* bare monoclinic HfO2(-111), surface Hf atom (bonded to 6 O, and to Cl of the adsorbate; 1.3 Å below the adsorbate-free surface's top heavy atom) beside intact adsorbed AlMe2Cl, coverage 0.76 per nm²: r²SCAN ΔSCF on r²SCAN+rVV10 geometries (remark: its lab check passed, but had no case like this; its calibration, in a metal, may not carry over; less sure for a transition metal in a compound) Hf 4f7/2 core ionization energy (relative to the vacuum level of the surface with no adsorbate, calibrated using one experimental peak) 21.70 eV